Simulation summary

At the r²SCAN level, OZr2 (Pnnm) shows an elastic constant (C44) of 109 GPa, an elastic constant (C55) of 105 GPa and an elastic constant (C66) of 96.6 GPa.